DFT results

- cubic YP (Fm$\bar{3}$m), using the ErP cell parameters: PET-OMat-S (machine-learned potential) (remark: without LO-TO splitting) highest optical phonon frequency at Γ 237 cm⁻¹
- monoclinic Rb$_{2}$SrCaBr$_{6}$ (P2$_{1}$/c): SevenNet-0 (machine-learned potential) (remark: without LO-TO splitting) highest optical phonon frequency at Γ 183 cm⁻¹
- tetragonal InGa$_{2}$As$_{3}$ (I$\bar{4}$m2), (001) in-plane biaxial strain of +2.4%: PET-OMAD-S (machine-learned potential) (remark: without LO-TO splitting) highest optical phonon frequency at Γ 237 cm⁻¹
- ZrAuPb2 (P4/nmm): PET-MAD-S 1.6 (machine-learned potential) (remark: without LO-TO splitting) highest optical phonon frequency at Γ 135 cm⁻¹
- ferroelectric LiTaO$_{3}$, -0.75% uniaxial strain parallel to [11$\bar{2}$0]: PET-MAD-S 1.6+D3(BJ) (machine-learned potential) (remark: without LO-TO splitting) highest optical phonon frequency at Γ 914 cm⁻¹
- WO3 (Pm-3m), -1.6% uniaxial strain along [001]: PBEsol (remark: without LO-TO splitting) highest optical phonon frequency at Γ 641 cm⁻¹
- rhombohedral SnSi$_{6}$Ge$_{7}$ (R3m): GFN1-xTB (tight binding) (remark: without LO-TO splitting) highest optical phonon frequency at Γ 349 cm⁻¹
- tetragonal CaPbTi$_{2}$O$_{6}$ (P4mm): PBE (remark: without LO-TO splitting) highest optical phonon frequency at Γ 851 cm⁻¹